formula; symmetry; system; functional; remark; result
Ca3Co4Ga2; C2/m; -; MACE-MPA-0 (machine-learned potential); -; atomic volume 19.1 Å³/atom
CuBO2; I-42d; (110) slab, 12.2 Å film; HSE06; -; ionization potential (IP) 5.76 eV
NbCu2; P63/mmc; neutral vacancy on the copper sublattice (site 1 of 2), 36-atom cell; LDA; -; DOS near EF (about ±0.4 eV) 1.097 states/eV per atom
tetragonal CaCl2; -; (101) slab, 13.9 Å film; vdW-DF; doubtful: the cells may differ in a second way, such as a distortion that only some of them made, so their differences needn't come from the stated change; γ_surf 0.40 J m-2
Zr4CO; Pnc2; neutral vacancy on the oxygen sublattice, 24-atom cell; MS-PBEl; -; DOS near EF (about ±0.4 eV) 0.765 states/eV per atom
Y8GeP3S4; R-3m; neutral vacancy on the sulfur sublattice (site 1 of 2), 32-atom cell, from the pure elements; r2SCAN; -; formation enthalpy 4.98 eV
IrSbP; P21/c; (010) slab, 6.2 Å film; sX-LDA; -; computed lowest direct band-gap energy E_dir 0.806 eV
Sc3PdAg3O8; C2/m; mercury substitutional on silver (site 2 of 2), 1 in 6; r2SCAN; -; "unit cell dimension a 10.98 Å; cell parameter along the b axis 6.322 Å; length of lattice vector c 7.527 Å; relative change in volume per atom 0.872 %"
MgScIrNi; F-43m; (110) slab, 8.8 Å film; HSE06; -; computed band gap 0.00 eV
Sr2PtIn6; P-3m1; (0001) slab, 12.6 Å film; r2SCAN; -; γ_surf 0.77 J m-2
Pd9Cu2Zn; P4/mmm; -; r2SCAN+SOC; -; DOS near EF (about ±0.4 eV) 0.861 states/eV per atom
TiNbGe; P-62m; (10-10) slab, 5.9 Å film; PBEsol; -; γ_surf 2.56 J m-2
Ru2Pt3; R-3m; gold substitutional on platinum (next to 12 Pt), 1 in 21; r2SCAN; -; "unit cell dimension a 2.728 Å; length of lattice vector c 34.11 Å; average nearest-neighbor distance at the 12-coordinate dopant site 2.809 Å; relative change in volume per atom 0.417 %"
BaTiO3; C2221; hydrogen substitutional on oxygen (site 5 of 5), 1 in 18; MACE-MPA-0 (machine-learned potential); -; ΔE_sub 4.10 eV
Au; R-3m; neutral vacancy, 27-atom cell; HISS; doubtful; DOS near EF (about ±0.4 eV) 0.196 states/eV per atom
ordered Ta0.75Nb0.25Ru; I4/mmm; -; r2SCAN; -; "mass per unit volume 13.68 g/cm3; ⟨dNN⟩ 2.744 Å; unit cell dimension a 6.102 Å; length of lattice vector c 6.780 Å; avg. distance from Ta to its 14 NNs 2.924 Å; avg. distance from Nb to its 14 NNs 2.924 Å"
In3GaP2As2; P-4m2; -; PBEsol+D3(BJ); -; computed HOMO-LUMO gap 0.113 eV
Ba4As2ClI; P2/m; neutral vacancy on the chlorine sublattice, 32-atom cell; PBEsol; -; "computed max. energy gap near EF 0.731 eV; computed HOMO-LUMO gap 0.043 eV"
Ta4Nb5; P-3m1; (10-10) slab, 12.0 Å film; HSE06; -; work function 3.80 eV
Mg4Ag3Sn; R-3m; neutral silver antisite on the magnesium site (next to 7 Ag, 6 Mg and 1 Sn), 32-atom cell; r2SCAN; -; DOS near EF (about ±0.4 eV) 0.259 states/eV per atom
BaRhBiO6; P312; -; PBEsol; -; "elastic constant C44 30.80 GPa; largest atomic spin magnetic moment 0.904 μ_B; Poisson's ratio νH in the Hill approximation 0.338; longitudinal acoustic velocity (polycrystalline average) 4.418 km s⁻¹; polycrystalline shear wave velocity 2.186 km s⁻¹; Debye temperature (elastic) 289.7 K"
ZrBrCl; R3m; 2D sheet, 1 layer; LDA; -; computed band gap 0.89 eV
KTaO3; C2/m; zirconium substitutional on tantalum, 1 in 6; r2SCAN; -; "net magnetic moment of the simulation cell (spin only) 1 μ_B; largest atomic spin magnetic moment 0.515 μ_B"
ZrPt4Hg2Au2; Imm2; -; MACE-MPA-0 (machine-learned potential); -; bulk modulus B 166 GPa